Computed values

1. Fe6ZnSi (P4/mmm): GGA-PBEsol (remark: doubtful: it relaxed to a cell whose proportions differ from the given one's by over 8%; without LO-TO splitting) highest optical phonon frequency at Γ 362 cm⁻¹